Simulation summary

Q: What does r2SCAN give for the V(Sc)[0] defect in Au4Sc [C2/m, monoclinic] (periodic cell with 30 atoms)?
A: The mean outward shift of the defect site's first shell of neighbours is -0.033 Å and the largest shift of a host atom is 0.059 Å.